First-principles data

The reaction Ga(CH3)2* → GaCH3* + CH3(g) (desorption of a radical) at a surface As atom at the trench's edge on otherwise clean (001) surface of GaAs in the β2(2×4) structure (cell cross-section 2.55 nm² parallel to the surface) was studied in rev-vdW-DF2//r2SCAN+rVV10 (remark: not checked against measurements; includes a rearrangement of the surface), where its desorption energy (E_des) equals 2.94 eV.
Within r2SCAN+rVV10, the reaction NH2* → NH2(g) (desorption of a radical) at a surface Si atom at a step's edge on bilayer-stepped 4H-SiC(000-1), otherwise H-saturated (H adsorbed on a neighbouring Si atom, 2.62 nm² slab cell) (remark: not checked against measurements) is found to have a desorption energy (E_des) of 4.42 eV.